Simulation summary

1. AuPd in P4/nmm, tetragonal, Cd-on-Pd substitution (Cd(Pd)), 1 in 16: DFT-PBE (remark: doubtful) energy of substitution -1.0 eV